Simulation summary

Co2IrAl3 (P-3m1)
functional: DFT-PBEsol
remark: doubtful
density of states within about 0.4 eV of the Fermi level: 0.385 states/eV per atom

In2Ga4PSb5 (Pm), Ge atom occupying a Sb lattice site (site 2 of 5), substituted fraction x = 1/10
functional: DFT-PBE
density of states within about 0.4 eV of the Fermi level: 0.155 states/eV per atom